{"compound": "Al2MnWO8(010) surface", "space_group": "No. 65", "system": "9.7 Å thick film", "method": "r2SCAN", "CBM depth below vacuum [eV]": 6.29}